Computed values

parallel bilayer of H-WTe2 on PtS2 in AbC BcB stacking, stacking listed bottom to top, anions in uppercase, layers strained to a common in-plane lattice constant; optB86b-vdW (remark: not checked against measurements; sensitive to the choice of valence shells); energy relative to AbC AbA stacking: -13.64 meV per unit cell; interlayer distance between facing atomic planes: 3.150 Å